DFT (r2SCAN) run on intermetallic Mn4CuAl5 (P4/mmm), neutral Al(Mn) (site 2 of 2), 40-atom cell, from the pure elements finished: ΔEf = 0.58 eV
DFT-PBEsol run on Y3NbO7 (C2221), neutral Nb vacancy, 44-atom cell, from the pure elements finished: ΔEf = 16.17 eV